Computed values

Task: estimate the PET-MAD-S 1.6 (machine-learned potential) result for Zn6S5Se (P3m1).
Answer: formation energy -0.99 eV/atom

Q: What does vdW-DF-cx give for ordered Ge0.5Si0.5O2 (C2/m) (at 3 GPa)?
A: The hole mass (harmonic mean over directions) is 1.265 m_e.